[transition-state theory on RPBE with PBEsol's prefactor] single chromium adatom at the B-type step edge, with its triangular microfacet, on hafnium (0001) (remark: the same calculation in r2SCAN+rVV10 missed its lab check on barriers; the search for paths was incomplete; a saddle lies slightly off the traced path; only a scale, as the barrier is under 3 kT): rate constant k(25 °C) per path for terrace hops = 1.4e+11 s⁻¹, rate constant k(100 °C) per path for terrace hops = 2.3e+11 s⁻¹, rate constant k(250 °C) per path for terrace hops = 4.2e+11 s⁻¹, rate constant k(400 °C) per path for terrace hops = 5.9e+11 s⁻¹
[transition-state theory on PBEsol] a single Cu adatom at an A step (with a square microfacet) of Pd(111) (remark: the same calculation in r2SCAN+rVV10 missed its lab check on barriers): rate constant k(25 °C) per path for terrace hops = 1.7e+10 s⁻¹, rate constant k(100 °C) per path for terrace hops = 4.5e+10 s⁻¹
[transition-state theory on RPBE with PBEsol's prefactor] a single Mn adatom at a B step (with a triangular microfacet) of Rh(111) (remark: the same calculation in r2SCAN+rVV10 missed its lab check on barriers; only a scale, as the barrier is under 3 kT): rate constant k(250 °C) per path for terrace hops = 1.6e+11 s⁻¹, rate constant k(400 °C) per path for terrace hops = 2.9e+11 s⁻¹